Computed values

Compound	Case	Functional	Remark	Average bond distance in metal layer 1 counting inward from the surface (mean of top and bottom) [angstrom]	Average bond distance in metal layer 2 counting inward from the surface (mean of top and bottom) [angstrom]
a free-standing (111) film of 3 cation layers cut from cubic (Fm-3m) HfO2	bare, held to its symmetry	r2SCAN+rVV10	not checked against measurements; keeps its phase only while its symmetry is held	2.183	2.174